H-covered Si(001)-2×1, strained by +3.0% in its plane, reaction SiCl2(g) + H* → SiHCl2* (insertion in a surface bond) at a surface Si atom, 2.51 nm² cell | r2SCAN+rVV10 (remark: not checked against measurements) | forward reaction barrier from the adsorbed state: 0.61 eV | ΔETS with reactants at infinite separation as reference: -0.09 eV | reverse barrier height Eb,rev: 1.96 eV | energetic span of the reaction path (largest rise from any state to a later one): 0.61 eV
α-cristobalite SiO2(101) terminated by 4.9 non-geminal single silanol groups per nm², reaction O-TaCl4* + SiH4 → O-TaHCl3* + SiH3Cl (ligand swap with a co-reactant; following O-H* + TaCl5 → O-TaCl4* + HCl; the grafted Ta is bonded to one O and one OH of the surface), 1.63 nm² cell | HSE06-D3(BJ)//r2SCAN+rVV10 (remark: not checked against measurements) | forward reaction barrier from the adsorbed state: 0.97 eV | ΔETS with reactants at infinite separation as reference: 0.61 eV | Eb,rev referenced to the adsorbed products: 0.51 eV | maximum uphill energy along the full pathway through desorption, from any state to any later one: 0.97 eV